SrMgB2O5 [Pbca] by HSE06 -> theoretical band gap 7.24 eV
BeSiAs2 [P-4m2], (112) surface by r2SCAN -> surface energy 1.00 J/m2
orthorhombic Zr₃Ru₂OsB₃ [Pmma, No. 51], species: Cu O2 by r2SCAN -> energy given off on taking up solid Cu 0.00 eV per Cu atom, mass that the first step takes up as Cu 0.0 %, energy given off on taking up O2 9.98 eV per molecule, mass that the first step takes up as O2 1.0 %
trigonal Bi₃Sc₃Mo₂Se₁₀S₃ [P312, No. 149] by HSE06+D3 -> volume 23.1 Å³/atom
orthorhombic N₂O [Pnma, No. 62] by rev-vdW-DF2 -> density 1.52 g/cm³, energy above competing phases 190 meV/atom; vs expt.: N2O (solid, Pa-3): density = 1.605 g/cm³ (78 K)
alpha-AgVO₃ by r²SCAN+U -> shear modulus 10 GPa, Young's modulus 27 GPa
monoclinic CsK₃Lu₄Hf₄O₁₆ [C2/m, No. 12] by r2SCAN -> shear modulus 27 GPa, Young's modulus 69 GPa
Pr2SiO4Te [Pbcm], start: r²SCAN by G₀W₀@r²SCAN (remark: 4f levels left out) -> least direct gap by G0W0 from r2SCAN 3.69 eV, excess of the least direct gap over the band gap by G0W0 from r2SCAN 0.00 eV
rhombohedral HgTiO₃ [R3̄, No. 148] by r²SCAN+U+rVV10 -> volume 12.3 Å³/atom
tetragonal V₆TcRu [I4/mmm, No. 139] by r2SCAN -> mean energy of a set of vacancies 3.40 eV
tetragonal Ta₁₇Se₃S₄ [P4/nmm, No. 129] by r²SCAN+rVV10 -> elongation of the equilibrium shape 1, flatness of the equilibrium shape 4.91, share of the equilibrium shape on its main form of face 71 %, mean surface energy of the equilibrium shape 0.85 J/m², formation energy of a 5 nm particle -0.369 eV per atom, sphericity of the equilibrium shape 0.62
trigonal BeAuF₇ [P3, No. 143] by r²SCAN+rVV10 -> volume 14.2 Å³/atom
tetragonal SrIr₂SiAs [P4/mmm, No. 123] by r2SCAN -> mean surface energy of the equilibrium shape 0.99 J/m², share of the equilibrium shape on its main form of face 30 %, flatness of the equilibrium shape 1.82, elongation of the equilibrium shape 1, sphericity of the equilibrium shape 0.90, formation energy of a 5 nm particle -0.682 eV per atom
orthorhombic Ag₁₃Cu₁₀Te₃I₂₁ [Pmm2, No. 25], (100) surface by r²SCAN+rVV10 -> surface energy 0.19 J/m2
tetragonal LiIn₂AsSe₂ [I4̄m2, No. 119] by r²SCAN+rVV10 -> density 4.89 g/cm³, energy above competing phases 8 meV/atom, cohesive energy 3.36 eV/atom
monoclinic BaSr₁₁Fe₈O₂₄ [C2/m, No. 12] by r²SCAN+U -> density 5.20 g/cm³, energy above competing phases 12 meV/atom